Calculated properties

Within LDA, Fe2CoNi (P4/mmm) is found to have a density of states within about 0.4 eV of the Fermi level of 1.225 states/eV per atom, a spin polarisation near the Fermi level of -67.71 % and a largest spin moment on one atom of 2.662 μB.

Within PBEsol, Si_Ge (q = 0) in ordered Ge0.125Si0.875 (R3, #146) (32-atom host supercell) is found to have a density of states within about 0.4 eV of the Fermi level of 0.135 states/eV per atom.